{"formula": "B interstitial at the Σ5 (310)[001] symmetric tilt grain boundary in CsCl-type RuAl", "case": "solute concentration at the boundary of 1 atom/0.84 nm²", "xc": "PBEsol", "remark": "not checked against measurements", "interstitial segregation energy from bulk RuAl at the lowest-energy segregation site (negative if exothermic) [eV]": -1.39}
{"formula": "interstitial C segregated to the RuAl(110)/TiN(111) interface with N termination of the TiN", "case": "solute at the most stable interstitial site, one per 1.64 nm², 13:21 coincidence cell, 11.3° rotation, TiN strained by 1.7% and -1.2%", "xc": "r2SCAN", "remark": "not checked against measurements; an idealized interface, with no sites tried inside the TiN", "ΔE_seg (bulk interstitial reference in RuAl, negative = segregation favored) [eV]": -0.27}